Sr2PtAu3Sn4 [P-4m2]
functional: r2SCAN meta-GGA
electronic density of states at the Fermi level N(EF): 0.44 per eV per atom

Ca3NiC4 [C2/m]
functional: r2SCAN meta-GGA
electronic density of states at the Fermi level N(EF): 0.38 per eV per atom

Y2CuZn2 [Immm]
functional: r2SCAN meta-GGA
electronic density of states at the Fermi level N(EF): 0.80 per eV per atom

LaRhPtAl2 [P4/nmm]
functional: r2SCAN meta-GGA
electronic density of states at the Fermi level N(EF): 0.49 per eV per atom

CaLa4Zn [P4/mmm]
functional: r2SCAN meta-GGA
electronic density of states at the Fermi level N(EF): 1.11 per eV per atom

Pd5SbP [P4/mmm]
functional: r2SCAN meta-GGA
electronic density of states at the Fermi level N(EF): 0.60 per eV per atom

Ti4ZrS8 [R-3m]
functional: r2SCAN meta-GGA
electronic density of states at the Fermi level N(EF): 0.53 per eV per atom

Zn2PtPd [P4/mmm]
functional: r2SCAN meta-GGA
electronic density of states at the Fermi level N(EF): 0.19 per eV per atom

SrHgSn [P63mc]
functional: r2SCAN meta-GGA
electronic density of states at the Fermi level N(EF): 0.080 per eV per atom

Zn4ZrSr [P6/mmm]
functional: r2SCAN meta-GGA
electronic density of states at the Fermi level N(EF): 0.38 per eV per atom

AlAuAgMg [F-43m]
functional: r2SCAN meta-GGA
electronic density of states at the Fermi level N(EF): 0.22 per eV per atom

Pd4Au4Bi [I4/mmm]
functional: r2SCAN meta-GGA
electronic density of states at the Fermi level N(EF): 0.34 per eV per atom